Relaxed structures from a DFT study of these cases:
- an O vacancy with added F near the interface of SiO2 on the polar faces of 4H-SiC
- an O vacancy near the interface of SiO2 on the polar faces of 4H-SiC

They can include metastable forms and reference structures, such as a clean host or a free molecule. Learned potentials proposed many of the starting structures, and made any amorphous part.

A periodic cell (C91FH8O62Si120, charge +1), relaxed in r2SCAN:
282
Lattice="11.0972 0 0 -0.4268 11.089 0 -0.8096 0.6209 25.9901" pbc="T T T"
C 4.071 4.641 0.485
C 4.95 1.637 0.633
C 3.182 7.629 0.62
C 7.977 1.047 0.728
C 0.987 5.308 0.734
C 6.17 6.866 0.693
C 8.284 9.036 0.689
C 10.867 0.11 0.773
C 1.897 2.384 0.753
C 10.025 3.062 0.79
C 7.045 3.895 0.772
C 9.19 6.073 0.824
C 0.193 8.291 0.798
C 5.32 9.82 0.767
C 2.334 10.564 0.752
Si 3.638 2.9 1.222
Si 2.767 5.858 1.17
Si 6.61 2.179 1.343
Si 5.75 5.134 1.288
Si 4.89 8.09 1.327
Si 1.906 8.822 1.338
Si 7.046 10.327 1.268
Si 1.475 0.663 1.381
Si 0.62 3.583 1.386
Si 8.745 4.323 1.398
Si -0.215 6.59 1.44
Si 7.862 7.329 1.351
Si 9.992 9.499 1.379
Si 4.05 11.046 1.355
Si 9.646 1.367 1.496
C 2.76 5.845 3.121
C 6.603 2.153 3.229
C 3.629 2.9 3.152
C 5.734 5.114 3.187
C 7.881 7.324 3.231
C 4.885 8.075 3.209
C 1.912 8.807 3.225
C 7.042 10.314 3.186
C 4.045 11.038 3.233
C 1.478 0.669 3.257
C 9.609 1.39 3.328
C 0.627 3.611 3.26
C 8.741 4.358 3.265
C -0.216 6.574 3.289
C 10.005 9.52 3.257
Si 5.317 3.388 3.837
Si 2.349 4.127 3.817
Si 4.455 6.344 3.82
Si 1.503 7.074 3.849
Si 6.597 8.574 3.835
Si 6.178 0.431 3.857
Si 3.194 1.18 3.851
Si 0.218 1.896 3.919
Si 8.304 2.634 3.89
Si 10.451 4.845 3.892
Si 7.443 5.597 3.853
Si 9.586 7.805 3.89
Si 3.613 9.309 3.86
Si 0.625 10.026 3.877
Si 8.732 10.752 3.897
C 5.316 3.381 5.738
C 2.346 4.125 5.73
C 7.443 5.597 5.744
C 4.456 6.344 5.724
C 1.495 7.073 5.745
C 6.592 8.566 5.734
C 6.173 0.417 5.75
C 3.188 1.173 5.755
C 0.203 1.897 5.792
C 8.299 2.632 5.769
C 10.445 4.849 5.769
C 9.585 7.807 5.771
C 3.61 9.304 5.755
C 0.623 10.028 5.771
C 8.726 10.755 5.777
Si 1.484 0.668 6.4
Si 9.58 1.395 6.385
Si 6.587 2.138 6.376
Si 3.616 2.893 6.382
Si 0.642 3.629 6.379
Si 8.728 4.362 6.373
Si 5.731 5.112 6.359
Si 2.765 5.844 6.379
Si -0.216 6.578 6.372
Si 7.865 7.328 6.365
Si 4.886 8.067 6.37
Si 1.909 8.797 6.387
Si 10.011 9.531 6.399
Si 7.017 10.278 6.395
Si 4.04 11.025 6.387
C 5.724 5.112 8.245
C -0.217 6.582 8.249
C 7.858 7.333 8.243
C 1.477 0.669 8.29
C 9.575 1.391 8.258
C 6.579 2.127 8.261
C 3.612 2.885 8.283
C 0.641 3.629 8.258
C 8.727 4.359 8.251
C 2.757 5.842 8.28
C 4.885 8.063 8.267
C 1.904 8.796 8.279
C 10.008 9.535 8.284
C 7.012 10.279 8.288
C 4.034 11.019 8.285
Si 10.034 3.108 8.849
Si 6.988 3.859 8.841
Si 9.158 6.115 8.833
Si 7.871 0.917 8.916
Si 4.88 1.65 8.937
Si 1.907 2.4 8.919
Si 4.031 4.608 8.917
Si 1.048 5.348 8.909
Si 6.16 6.831 8.895
Si 3.186 7.566 8.916
Si 0.194 8.301 8.904
Si 8.292 9.046 8.908
Si 5.306 9.782 8.923
Si 2.33 10.521 8.913
Si -0.667 11.265 8.907
C 10.039 3.096 10.712
C 6.975 3.848 10.695
C 9.152 6.12 10.686
C 7.87 0.92 10.83
C 1.899 2.406 10.826
C 4.03 4.607 10.828
C 1.041 5.345 10.822
C 6.158 6.828 10.799
C 3.186 7.566 10.826
C 0.185 8.294 10.798
C 8.286 9.044 10.808
C 5.303 9.779 10.833
C 2.322 10.52 10.803
C -0.675 11.271 10.802
C 4.873 1.646 10.869
Si 8.721 4.355 11.111
Si 1.467 0.67 11.403
Si 9.579 1.425 11.449
Si 0.593 3.621 11.444
Si 5.761 5.09 11.402
Si -0.269 6.562 11.407
Si 7.872 7.299 11.406
Si 1.889 8.797 11.42
Si 10.003 9.54 11.404
Si 7.01 10.278 11.449
Si 6.597 2.162 11.452
Si 3.591 2.897 11.492
Si 2.755 5.842 11.453
Si 4.891 8.056 11.475
Si 4.016 10.992 11.48
C 8.722 4.339 12.838
C 1.471 0.668 13.263
C 5.799 5.075 13.293
C -0.303 6.533 13.319
C 7.885 7.27 13.314
C 1.865 8.791 13.298
C 10 9.555 13.279
C 7.006 10.28 13.346
C 9.576 1.452 13.432
C 6.607 2.173 13.39
C 0.549 3.623 13.392
C 2.768 5.854 13.361
C 4.902 8.047 13.434
C 4.011 10.97 13.409
C 3.567 2.912 13.457
Si 7.621 5.433 13.82
Si 8.345 2.874 13.887
Si 10.182 4.788 13.859
Si 4.532 6.288 13.941
Si 1.406 7.068 13.898
Si 9.578 7.817 13.881
Si 0.602 10.037 13.882
Si 8.718 10.782 13.936
Si 6.154 0.43 13.973
Si 3.158 1.137 13.954
Si 0.223 1.872 13.961
Si 5.327 3.401 13.964
Si 2.228 4.185 14.014
Si 6.644 8.528 13.985
Si 3.535 9.207 14.048
C 8.707 4.388 15.166
H 1.25 7.148 15.345
O 9.51 7.969 15.52
O 0.652 10.202 15.534
O 6.031 0.481 15.601
O 2.975 0.997 15.593
O 0.475 1.674 15.628
O 5.451 3.583 15.61
O 1.94 4.463 15.634
O 4.722 6.125 15.585
O 6.96 8.591 15.627
O 8.719 10.548 15.575
O 3.277 8.928 15.675
Si 1.547 0.523 16.205
Si 8.458 9.044 16.151
H 8.688 4.416 16.254
Si 5.103 4.86 16.535
H -0.414 2.012 16.873
Si 2.315 5.112 17.063
O 2.351 6.72 17.127
Si 2.997 8.218 17.12
Si 6.076 0.764 17.167
F 7.331 1.688 17.446
O 3.78 4.534 17.43
O 4.783 1.573 17.736
O 6.203 5.176 17.678
O 8.692 9.057 17.731
O 10.331 1.8 17.769
O 4.452 8.131 17.812
O 1.231 11.481 17.812
O 5.876 10.436 17.909
O 2.008 9.064 18.097
O 1.332 4.523 18.241
O 9.121 4.071 18.636
Si 5.44 9.065 18.661
Si 9.724 2.616 18.938
O 8.936 6.707 18.947
Si 1.412 10.309 18.944
Si 8.298 8.197 19.028
O 6.692 8.133 19.068
Si 4.365 2.238 19.16
O 2.746 2.525 19.293
Si 5.788 5.024 19.269
O 5.205 3.544 19.541
Si 1.668 3.679 19.573
Si 8.694 5.285 19.645
O -0.035 10.092 19.637
H 4.834 6.032 19.72
O 8.74 1.681 19.803
O 4.708 9.515 20.012
O 0.059 3.11 20.07
O 7.168 5.141 20.113
O 2.392 10.645 20.212
O 4.823 1.15 20.251
O 8.841 8.915 20.358
Si 3.952 10.754 20.692
O 2.21 4.573 20.806
O 9.645 5.078 20.948
Si 10.072 9.812 20.888
Si 8.749 1.26 21.384
Si -0.715 3.783 21.54
O 9.411 11.159 21.519
O 1.017 6.686 21.74
O 7.305 0.942 22.046
O 9.388 2.635 21.988
O -0.226 9.02 22.042
Si 1.643 5.262 22.175
O 4.482 10.701 22.219
O 0.434 4.203 22.568
Si 0.197 7.652 22.764
Si 5.621 11.545 23.02
O 9.969 6.826 23.225
O 2.602 5.516 23.431
O 5.258 1.605 23.801
O 1.177 7.917 24.02
O 8.888 4.466 24.093
O 4.114 3.705 24.207
O 6.219 10.683 24.226
O 2.655 1.576 24.346
O 5.111 5.995 24.299
O 3.952 8.176 24.26
O 6.687 8.267 24.27
O 2.405 10.116 24.326
O 8.739 10.382 24.335
O 0.025 11.239 24.33
O 9.814 2.041 24.365
Si 9.6 5.901 24.497
Si 3.71 5.185 24.595
Si 4.102 2.209 24.741
Si 5.342 7.519 24.819
Si 2.464 8.565 24.767
Si 7.334 9.687 24.825
Si 1.524 11.322 24.904
Si 9.665 11.623 24.91
Si 8.826 3.133 25.063
O 7.468 2.154 25.315
O -0.075 5.697 25.287
O 8.531 6.758 25.36
H 0.999 3.011 25.648
H 6.275 4.504 25.668
H -0.64 8.865 25.693
H 4.48 10.453 25.664

A periodic cell (C91FH8O62Si120, net moment 1 μB), relaxed in r2SCAN:
282
Lattice="11.0972 0 0 -0.4268 11.089 0 -0.8096 0.6209 25.9901" pbc="T T T"
C 4.06 4.636 0.498
C 4.932 1.635 0.638
C 3.17 7.628 0.621
C 7.959 1.043 0.73
C 0.972 5.303 0.721
C 6.158 6.863 0.692
C 8.275 9.029 0.692
C 2.316 10.562 0.748
C 10.849 0.114 0.751
C 1.887 2.384 0.75
C 10.013 3.054 0.772
C 7.032 3.892 0.768
C 9.181 6.067 0.807
C 0.183 8.29 0.793
C 5.303 9.817 0.774
Si 3.626 2.899 1.232
Si 2.755 5.855 1.168
Si 6.594 2.179 1.344
Si 5.737 5.129 1.293
Si 7.853 7.322 1.349
Si 4.878 8.086 1.331
Si 1.894 8.82 1.337
Si 7.032 10.322 1.269
Si 1.459 0.664 1.374
Si 0.605 3.578 1.379
Si 8.736 4.319 1.384
Si -0.227 6.587 1.43
Si 9.983 9.501 1.372
Si 4.032 11.044 1.356
Si 9.633 1.367 1.489
C 2.751 5.843 3.119
C 6.593 2.151 3.228
C 3.619 2.899 3.157
C 5.728 5.112 3.189
C 7.875 7.319 3.228
C 4.878 8.073 3.211
C 1.904 8.805 3.224
C 7.034 10.31 3.185
C 4.034 11.037 3.233
C 1.468 0.668 3.252
C 9.601 1.389 3.322
C 0.617 3.609 3.254
C 8.735 4.356 3.255
C -0.223 6.573 3.281
C 9.999 9.523 3.251
Si 5.309 3.386 3.837
Si 2.338 4.125 3.818
Si 4.448 6.341 3.819
Si 1.496 7.071 3.847
Si 6.59 8.57 3.833
Si 6.172 0.428 3.856
Si 3.183 1.178 3.851
Si 0.21 1.895 3.913
Si 8.297 2.631 3.886
Si 10.445 4.844 3.887
Si 7.437 5.594 3.851
Si 9.581 7.804 3.883
Si 3.607 9.306 3.86
Si 0.619 10.026 3.874
Si 8.725 10.753 3.893
C 6.169 0.415 5.749
C 5.313 3.378 5.739
C 2.342 4.122 5.73
C 7.442 5.594 5.741
C 4.453 6.34 5.724
C 1.492 7.071 5.742
C 6.59 8.563 5.733
C 3.184 1.17 5.755
C 0.2 1.895 5.789
C 8.297 2.63 5.766
C 10.442 4.847 5.765
C 9.584 7.805 5.766
C 3.607 9.3 5.754
C 0.621 10.027 5.769
C 8.724 10.753 5.774
Si 1.482 0.667 6.4
Si 9.578 1.395 6.386
Si 6.587 2.136 6.377
Si 3.612 2.891 6.383
Si 0.639 3.627 6.381
Si 8.727 4.359 6.37
Si 5.73 5.109 6.36
Si 2.761 5.842 6.379
Si -0.217 6.576 6.371
Si 7.864 7.325 6.363
Si 4.884 8.064 6.369
Si 1.908 8.796 6.386
Si 10.01 9.53 6.395
Si 7.014 10.277 6.393
Si 4.037 11.023 6.386
C 8.731 4.36 8.248
C 5.729 5.113 8.246
C -0.213 6.583 8.25
C 7.864 7.332 8.242
C 1.481 0.671 8.291
C 9.579 1.395 8.26
C 6.583 2.13 8.262
C 3.614 2.888 8.284
C 0.644 3.629 8.261
C 2.76 5.843 8.28
C 4.888 8.065 8.267
C 1.908 8.798 8.279
C 10.012 9.537 8.28
C 7.015 10.281 8.286
C 4.036 11.021 8.284
Si 6.997 3.862 8.845
Si 9.162 6.112 8.837
Si 7.876 0.92 8.917
Si 4.883 1.653 8.938
Si 1.911 2.403 8.925
Si 10.037 3.113 8.858
Si 4.035 4.611 8.919
Si 1.053 5.348 8.913
Si 6.166 6.832 8.893
Si 3.189 7.567 8.916
Si 0.199 8.304 8.903
Si 8.298 9.048 8.904
Si 5.31 9.786 8.92
Si 2.333 10.525 8.917
Si -0.662 11.267 8.908
C 10.048 3.105 10.723
C 6.991 3.857 10.7
C 9.161 6.119 10.691
C 7.881 0.929 10.831
C 1.911 2.413 10.833
C 4.039 4.614 10.827
C 1.052 5.347 10.826
C 6.168 6.833 10.795
C 3.194 7.571 10.827
C 0.197 8.3 10.794
C 8.298 9.051 10.799
C 5.312 9.787 10.831
C 2.33 10.528 10.812
C -0.663 11.275 10.799
C 4.882 1.65 10.866
Si 8.733 4.359 11.14
Si 1.473 0.68 11.414
Si 5.774 5.092 11.404
Si -0.261 6.567 11.407
Si 7.888 7.303 11.4
Si 1.897 8.802 11.423
Si 10.016 9.545 11.399
Si 7.026 10.284 11.437
Si 9.597 1.433 11.457
Si 6.605 2.176 11.453
Si 3.606 2.904 11.498
Si 0.601 3.623 11.465
Si 2.764 5.845 11.456
Si 4.903 8.061 11.466
Si 4.024 11.002 11.477
C 8.736 4.338 12.872
C 1.483 0.675 13.281
C 5.813 5.081 13.289
C -0.285 6.54 13.309
C 7.902 7.279 13.298
C 1.88 8.796 13.306
C 10.018 9.563 13.278
C 7.025 10.282 13.337
C 9.593 1.453 13.43
C 6.616 2.182 13.385
C 0.566 3.627 13.42
C 2.78 5.858 13.37
C 4.918 8.054 13.42
C 4.028 10.982 13.421
C 3.582 2.92 13.471
Si 7.633 5.45 13.843
Si 6.182 0.438 13.935
Si 8.359 2.866 13.935
Si 10.203 4.802 13.89
Si 4.549 6.295 13.93
Si 1.417 7.07 13.904
Si 9.597 7.819 13.851
Si 0.619 10.043 13.892
Si 8.736 10.787 13.932
Si 3.165 1.151 13.965
Si 0.226 1.878 13.982
Si 5.346 3.413 13.957
Si 2.248 4.191 14.042
Si 6.662 8.527 13.969
Si 3.557 9.213 14.034
C 8.729 4.424 15.196
H 1.262 7.144 15.354
O 9.536 7.957 15.494
O 0.673 10.208 15.548
O 6.123 0.478 15.592
O 2.967 1.023 15.611
O 5.503 3.604 15.613
O 4.758 6.154 15.575
O 6.975 8.587 15.616
O 8.729 10.535 15.577
O 0.423 1.66 15.67
O 2.02 4.458 15.674
O 3.336 8.955 15.671
Si 8.483 9.018 16.127
Si 1.532 0.543 16.219
H 8.719 4.488 16.282
Si 5.174 4.903 16.521
H 10.377 1.732 16.922
Si 6.046 0.656 17.138
Si 2.399 5.12 17.101
O 2.428 6.738 17.122
Si 3.06 8.233 17.107
F 7.36 1.784 17.417
O 3.882 4.565 17.448
O 4.848 1.518 17.731
O 6.27 5.253 17.665
O 8.726 8.982 17.708
O 9.912 1.48 17.75
O 4.524 8.159 17.797
O 1.214 11.509 17.831
O 6.012 10.415 17.921
O 2.087 9.104 18.073
O 1.485 4.564 18.324
Si 8.702 2.179 18.455
O 8.713 3.771 18.536
O 8.93 6.489 18.699
Si 5.537 9.024 18.677
Si 8.382 8.004 18.937
Si 1.46 10.322 18.935
O 6.768 8.065 19.064
Si 4.516 2.225 19.177
O 2.959 2.586 19.316
Si 5.853 5.034 19.252
O 5.479 3.469 19.44
Si 8.68 5.107 19.506
O 0.039 10.023 19.637
O 8.191 1.398 19.743
Si 1.847 3.705 19.658
H 4.806 5.928 19.731
O 4.81 9.51 20.015
O 7.202 5.223 20.137
O 4.974 1.115 20.241
O 0.474 3.002 20.177
O 2.478 10.668 20.173
O 9.035 8.591 20.278
O 9.78 4.88 20.65
Si 4.025 10.742 20.687
Si 10.091 9.684 20.824
O 2.406 4.64 20.881
Si 8.657 1.145 21.297
Si -0.54 3.612 21.308
O 9.253 10.985 21.316
O 9.476 2.487 21.695
O 1.036 6.69 21.749
O -0.223 9.022 22.068
O 7.312 0.922 22.168
Si 1.641 5.248 22.188
O 4.488 10.68 22.23
O 0.397 4.21 22.497
Si 0.193 7.633 22.766
Si 5.601 11.525 23.076
O 9.958 6.798 23.197
O 2.525 5.51 23.507
O 5.216 1.587 23.821
O 1.15 7.913 24.04
O 8.84 4.458 24.081
O 4.099 3.705 24.209
O 9.753 2.03 24.293
O 5.073 5.996 24.298
O 3.937 8.19 24.26
O 6.672 8.252 24.266
O 2.377 10.117 24.319
O 8.704 10.382 24.315
O 6.163 10.655 24.291
O -0.003 11.246 24.319
O 2.622 1.582 24.35
Si 9.584 5.879 24.473
Si 3.677 5.179 24.614
Si 4.067 2.212 24.753
Si 5.319 7.516 24.82
Si 2.444 8.566 24.77
Si 7.317 9.671 24.835
Si 1.496 11.322 24.9
Si 9.63 11.629 24.884
Si 8.796 3.124 25.041
O 7.444 2.143 25.315
O -0.095 5.675 25.276
O 8.536 6.762 25.344
H 0.996 3.017 25.645
H 6.255 4.501 25.663
H -0.648 8.864 25.687
H 4.459 10.447 25.672

A periodic cell (C91FH8O62Si120, net moment 1 μB), relaxed in r2SCAN:
282
Lattice="11.0972 0 0 -0.4268 11.089 0 -0.8096 0.6209 25.9901" pbc="T T T"
C 4.072 4.651 0.495
C 4.942 1.65 0.63
C 3.176 7.636 0.609
C 7.973 1.054 0.722
C 1.896 2.393 0.748
C 0.983 5.315 0.721
C 6.167 6.877 0.689
C 8.282 9.044 0.68
C 2.328 10.571 0.746
C 10.863 0.12 0.754
C 10.025 3.063 0.778
C 7.043 3.902 0.767
C 9.192 6.08 0.803
C 0.19 8.299 0.792
C 5.315 9.829 0.765
Si 3.635 2.912 1.22
Si 2.763 5.865 1.162
Si 6.606 2.187 1.333
Si 5.748 5.143 1.283
Si 7.862 7.336 1.336
Si 4.885 8.097 1.316
Si 1.903 8.828 1.329
Si 7.043 10.334 1.257
Si 4.044 11.055 1.345
Si 1.47 0.671 1.368
Si 0.616 3.59 1.373
Si 8.748 4.329 1.379
Si -0.217 6.596 1.427
Si 9.99 9.509 1.363
Si 9.644 1.374 1.483
C 2.759 5.851 3.117
C 1.477 0.675 3.249
C 6.602 2.158 3.223
C 3.628 2.906 3.151
C 5.737 5.119 3.184
C 7.883 7.328 3.221
C 4.885 8.08 3.203
C 1.913 8.812 3.22
C 10.007 9.527 3.247
C 7.042 10.319 3.179
C 4.044 11.043 3.227
C 9.61 1.394 3.319
C 0.628 3.616 3.253
C 8.744 4.364 3.252
C -0.214 6.579 3.28
Si 6.179 0.435 3.849
Si 3.193 1.185 3.845
Si 5.318 3.393 3.831
Si 2.349 4.132 3.812
Si 7.446 5.602 3.843
Si 4.456 6.348 3.813
Si 1.504 7.078 3.842
Si 6.598 8.578 3.824
Si 0.219 1.901 3.91
Si 8.306 2.639 3.878
Si 10.453 4.85 3.882
Si 9.588 7.81 3.878
Si 3.614 9.313 3.853
Si 0.626 10.032 3.868
Si 8.734 10.757 3.887
C 6.176 0.419 5.744
C 5.319 3.383 5.734
C 2.35 4.128 5.726
C 7.448 5.599 5.737
C 4.46 6.346 5.72
C 1.499 7.075 5.74
C 6.595 8.568 5.727
C 3.191 1.175 5.75
C 0.208 1.899 5.786
C 8.303 2.634 5.761
C 10.449 4.851 5.762
C 9.59 7.809 5.762
C 3.614 9.306 5.75
C 0.628 10.031 5.765
C 8.73 10.757 5.77
Si 1.488 0.67 6.395
Si 9.585 1.397 6.378
Si 6.591 2.14 6.37
Si 3.62 2.894 6.38
Si 0.646 3.63 6.374
Si 8.733 4.363 6.365
Si 5.735 5.113 6.354
Si 2.769 5.846 6.376
Si -0.211 6.58 6.366
Si 7.869 7.329 6.356
Si 4.89 8.069 6.364
Si 1.914 8.8 6.383
Si 10.016 9.533 6.392
Si 7.021 10.279 6.388
Si 4.043 11.027 6.382
C 8.734 4.358 8.243
C 5.73 5.112 8.24
C -0.209 6.581 8.244
C 7.865 7.332 8.234
C 1.485 0.668 8.287
C 9.582 1.391 8.251
C 6.585 2.127 8.255
C 3.619 2.884 8.282
C 0.649 3.628 8.254
C 2.764 5.841 8.277
C 4.89 8.063 8.263
C 1.913 8.796 8.276
C 10.016 9.534 8.277
C 7.018 10.279 8.282
C 4.039 11.019 8.282
Si 10.043 3.107 8.845
Si 6.995 3.858 8.835
Si 9.165 6.114 8.825
Si 7.878 0.917 8.91
Si 4.887 1.647 8.937
Si 1.914 2.399 8.921
Si 4.038 4.607 8.917
Si 1.057 5.346 8.909
Si 6.167 6.83 8.889
Si 3.193 7.563 8.918
Si 0.203 8.3 8.9
Si 8.301 9.044 8.9
Si 5.312 9.781 8.92
Si 2.337 10.52 8.915
Si -0.659 11.265 8.904
C 10.052 3.094 10.706
C 6.984 3.845 10.688
C 9.161 6.116 10.675
C 7.88 0.919 10.821
C 1.91 2.403 10.828
C 4.04 4.602 10.828
C 1.053 5.34 10.822
C 6.167 6.825 10.791
C 3.195 7.56 10.829
C 0.198 8.291 10.792
C 8.299 9.04 10.796
C 5.311 9.775 10.828
C 2.331 10.516 10.806
C -0.664 11.27 10.797
C 4.882 1.639 10.87
Si 8.732 4.351 11.104
Si 1.476 0.668 11.411
Si 9.59 1.424 11.447
Si 6.607 2.16 11.45
Si 5.771 5.088 11.398
Si -0.26 6.557 11.4
Si 7.882 7.296 11.396
Si 1.901 8.792 11.429
Si 10.018 9.537 11.397
Si 7.023 10.275 11.437
Si 3.604 2.89 11.501
Si 0.604 3.616 11.454
Si 2.766 5.834 11.466
Si 4.902 8.052 11.476
Si 4.024 10.983 11.491
C 8.735 4.333 12.829
C 1.482 0.665 13.27
C 5.814 5.071 13.282
C -0.296 6.527 13.301
C 7.897 7.267 13.299
C 1.879 8.782 13.308
C 10.018 9.55 13.266
C 7.023 10.274 13.323
C 9.588 1.45 13.421
C 6.619 2.17 13.383
C 0.564 3.616 13.403
C 2.781 5.841 13.38
C 4.918 8.039 13.426
C 4.021 10.953 13.428
C 3.586 2.9 13.461
Si 7.634 5.43 13.809
Si 8.356 2.871 13.883
Si 10.194 4.784 13.854
Si 1.409 7.057 13.899
Si 9.591 7.812 13.867
Si 0.617 10.034 13.892
Si 8.734 10.778 13.915
Si 6.174 0.421 13.957
Si 3.168 1.129 13.972
Si 0.23 1.864 13.988
Si 5.345 3.403 13.974
Si 2.248 4.164 14.042
Si 4.555 6.282 13.953
Si 6.659 8.526 13.972
Si 3.548 9.171 14.083
C 8.72 4.4 15.155
H 1.212 7.134 15.335
O 9.522 7.963 15.501
O 0.674 10.199 15.54
O 8.749 10.543 15.543
O 6.111 0.475 15.578
O 2.972 0.997 15.61
O 0.447 1.653 15.647
O 5.491 3.618 15.605
O 4.788 6.146 15.587
O 6.976 8.604 15.608
O 2.004 4.366 15.667
O 3.317 8.803 15.704
Si 8.48 9.048 16.133
Si 1.532 0.532 16.229
H 8.707 4.446 16.24
Si 5.17 4.891 16.559
H 10.392 1.847 17.024
Si 2.344 5.029 17.111
O 2.205 6.637 17.064
Si 2.932 8.088 17.142
Si 5.969 0.447 17.159
O 3.86 4.576 17.453
F 7.457 0.508 17.712
O 5.016 1.644 17.674
O 6.286 5.192 17.688
O 8.701 9.07 17.705
O 5.105 10.094 17.699
O 1.232 11.485 17.831
O 9.973 1.623 17.867
O 4.274 7.745 17.991
O 1.987 9.038 18.06
Si 8.676 2.46 18.349
O 1.482 4.435 18.339
O 9.101 4.046 18.513
Si 5.258 8.811 18.681
O 8.994 6.7 18.851
O 6.678 8.091 18.917
Si 1.432 10.287 18.938
Si 8.295 8.154 18.964
Si 4.611 2.202 19.155
Si 5.957 4.993 19.305
O 3.044 2.563 19.378
O 5.511 3.46 19.555
Si 8.844 5.247 19.554
O 0.001 10.031 19.637
Si 1.904 3.664 19.713
O 8.247 1.794 19.788
H 4.94 5.911 19.8
O 5.046 0.975 20.1
O 7.332 5.201 20.132
O 4.752 9.323 20.121
O 2.479 10.612 20.159
O 0.543 3.008 20.309
O 8.808 8.871 20.305
Si 4.038 10.669 20.659
O 9.902 5.026 20.753
Si 10.01 9.825 20.821
O 2.445 4.702 20.874
Si 8.684 1.361 21.273
O 9.301 11.196 21.306
Si -0.48 3.706 21.38
O 1.067 6.779 21.739
O 9.508 2.643 21.842
O -0.33 9.064 22.041
O 7.339 1.033 22.155
Si 1.691 5.338 22.174
O 4.512 10.738 22.206
O 0.477 4.304 22.567
Si 0.17 7.7 22.73
Si 5.638 11.587 23.032
O 9.968 6.828 23.195
O 2.588 5.631 23.49
O 5.237 1.621 23.821
O 1.119 7.998 24.018
O 8.855 4.483 24.1
O 4.061 3.726 24.197
O 6.189 10.694 24.25
O 9.8 2.051 24.33
O 5.12 5.997 24.316
O 3.939 8.177 24.256
O 6.679 8.276 24.266
O 2.428 10.14 24.332
O 8.725 10.393 24.319
O 0.017 11.236 24.324
O 2.628 1.596 24.353
Si 9.608 5.904 24.464
Si 3.696 5.214 24.598
Si 4.075 2.232 24.735
Si 2.446 8.578 24.747
Si 5.334 7.529 24.811
Si 7.322 9.702 24.812
Si 1.516 11.33 24.894
Si 9.653 11.637 24.88
Si 8.82 3.14 25.04
O 7.465 2.157 25.313
O -0.074 5.699 25.277
O 8.559 6.785 25.345
H 1.003 3.025 25.642
H 6.268 4.512 25.662
H -0.639 8.869 25.687
H 4.475 10.462 25.661
